{"formula": "V₂MoSe₆", "sg": "No. 194", "xc": "r²SCAN+rVV10", "remark": "the magnetic order is undecided", "largest atomic moment [μB]": 1.21}